First-principles data

A (0001) film of Ti2W3 (about 9 Å thick ({111} on the underlying cubic axes)) was studied in DFT (LDA), where its density of states within about 0.2 eV of the Fermi level equals 1.271 states/eV per atom.

the NiAgCu2(11-20) surface (space group R3m) (6.6 Å thick) was studied in DFT (r2SCAN), where its density of states within about 0.2 eV of the Fermi level equals 0.488 states/eV per atom, its spin polarisation near the Fermi level equals -35.23 % and its largest spin moment on one atom equals 0.902 μB.

Within DFT-PBEsol, the La4YAu5(110) surface (space group P4/mmm) (7.8 Å thick) is found to have a surface energy of 0.91 J/m2.

The (100) surface of BeHgS2 (space group Pmn21) (3.7 Å film) was studied in DFT (LDA), where its ionization energy equals 6.42 eV.